Au2Bi2CsK3 in Pm by r²SCAN (remark: doubtful) -> average high-frequency dielectric constant 7.692, long-wavelength refractive index n∞ averaged over polarisation directions 2.773
Al2AuMg4Pd3 in C2 by MACE-MPA-0 (machine-learned potential) -> K0 80 GPa
C4CrNb3 in Pm-3m, biaxially strained by +2% in the (001) plane by HISS -> lowest q = 0 optical phonon frequency ν_opt (minus sign if imaginary) 192.2 1/cm
Ge4SSeTe2 in R3m, at 3 GPa by PBEsol -> mean atomic volume 22 Å3/atom
AgAu3In8 in Pm-3m by OFR2 -> computed E_gap 0.0 eV
Au2BaS4Sn in I222 by PBEsol -> polycrystalline shear wave velocity 1.281 km/s, θD from elastic constants 146.0 K
ZrTiGe in I4/mmm by r²SCAN -> density of states N(E) averaged over approximately EF ± 0.2 eV 0.941 states/eV per atom, free-carrier plasma energy averaged over all directions 3.771 eV, in-plane Drude plasma frequency 3.970 eV, c-axis unscreened plasma energy 3.338 eV, direction-averaged ρλ 11.89 10⁻¹⁶ Ω m², in-plane ρλ product 10.79 10⁻¹⁶ Ω m²
Hf2MoPt in Fm-3m by PBEsol (remark: without LO-TO splitting) -> highest Γ-point phonon frequency 197 1/cm